Crystal, Space group, Theory, Formation energy [eV per atom]
BaAuGa3, I4mm, DFT-r2SCAN, -0.58
Cu3Au-type Ir₃Zr, -, DFT-r2SCAN, -0.80